Simulation summary

crystal	symmetry	case	method	remark	result
orthorhombic HgP2	No. 33	(1 1 0) surface, Hg termination above HgP2	r2SCAN	-	mean of the two principal surface stresses (tension positive) 0.0 N/m
triclinic Cd(H2PO3)2·H2O	No. 2	(1 -1 0) surface, H (out of HO) termination above H, O (out of HO) and O	r2SCAN+rVV10	-	mean of the two principal surface stresses (tension positive) 0.2 N/m
Mg3Al2Si3O12	Ia-3d	Sc on Mg's site	r2SCAN with HSE06 band edges	-	number of unpaired electrons in the +1 charge state 0.00; number of unpaired electrons in the 0 charge state 1
SmH3	P-3c1	(10-10) surface, ending in H over SmH2	r2SCAN	4f levels left out	mean of the two principal surface stresses (tension positive) 0.4 N/m
Y2ScInS6	R3	Y vacancy, site 3a at 0 0 0.5	r2SCAN with HSE06 band edges	further charges may be stable	(3+/+) defect level above the top of the valence band 0.65 eV; (3+/+) defect level below the bottom of the conduction band 2.00 eV; (+/3-) defect level above the top of the valence band 1.25 eV; (+/3-) defect level below the bottom of the conduction band 1.40 eV
monoclinic AgInTeS	No. 9	(1 1 -1) surface, Te termination above In, Te and In, from the bulk band edges	HSE06	-	conduction band minimum below the vacuum level 4.46 eV
tetragonal Sr4Fe3RuO12	No. 123	(0 0 1) surface, Fe2O4 termination above Sr2O2 and, on the other side, Sr2O2 termination above FeRuO4	r2SCAN	-	avg. surface energy γs 1.26 J/m^2; mean tensile surface stress averaged over in-plane directions 2.5 N/m
tetragonal RbIO4 (rubidium metaperiodate)	No. 88	chlorine at the oxygen position	r2SCAN with HSE06 band edges	-	(+/0) defect level above the top of the valence band 2.55 eV; (+/0) defect level below the bottom of the conduction band 2.02 eV; (0/-) defect level above the top of the valence band 2.58 eV; (0/-) defect level below the bottom of the conduction band 1.98 eV
zinc-blende indium(III) arsenide	No. 216	erbium at the indium position, growth conditions most conducive to defect formation	r2SCAN+rVV10 with HSE06 band edges	-	formation energy (EF = Eg/2) 1.64 eV
hexagonal-diamond germanium	No. 194	substitutional phosphorus atom, growth conditions most conducive to defect formation	r2SCAN with HSE06 band edges	further charges may be stable	formation energy in the +1 charge state with the Fermi level at the valence band maximum 0.34 eV; formation energy in the 0 charge state with the Fermi level at the valence band maximum 0.72 eV; formation energy in the -1 charge state with the Fermi level at the valence band maximum 1.88 eV
orthorhombic Na3AlP2	No. 72	(1 1 0) surface, a half-occupied layer of Na termination above Na, from the bulk band edges	HSE06	-	ionization potential 2.74 eV
α-LiAlSi2O6	-	boron at the silicon position	r2SCAN with HSE06 band edges	further charges may be stable	(2+/0) defect level above the top of the valence band 0.61 eV; (2+/0) defect level below the bottom of the conduction band 6.94 eV; (0/-) defect level above the top of the valence band 1.77 eV; (0/-) defect level below the bottom of the conduction band 5.77 eV
orthorhombic K2LiInAs2	No. 64	barium at the potassium position, 8f site at (0, 0.17, 0.73)	DD-RSH-CAM	-	(+/0) defect level above the top of the valence band 1.71 eV; (+/0) defect level below the bottom of the conduction band 0.02 eV
cubic Sc3SnC	No. 221	(1 0 0) surface, ScSn termination above Sc2C and, on the other side, Sc2C termination above ScSn	r2SCAN	-	avg. surface energy γs 1.37 J/m^2; mean tensile surface stress averaged over in-plane directions 1.9 N/m
monoclinic HfSe3 (hafnium triselenide)	No. 11	arsenic at the selenium position, crystallographic site 2e, x/a = 0.61, y/b = 0.25, z/c = 0.83	r2SCAN+rVV10 with HSE06 band edges	-	free-to-bound emission linewidth at room temperature (hole capture in charge state -1) 0.21 eV
orthorhombic V2O5 (vanadia)	No. 62	nitrogen at the oxygen position, 4c lattice site at (0.07, 0.25, 0.54) in reduced coordinates	r2SCAN+rVV10 with HSE06 band edges	further charges may be stable	number of unpaired electrons in the +3 charge state 0.00; number of unpaired electrons in the +2 charge state 1; number of unpaired electrons in the +1 charge state 0.00; number of unpaired electrons in the -1 charge state 0.00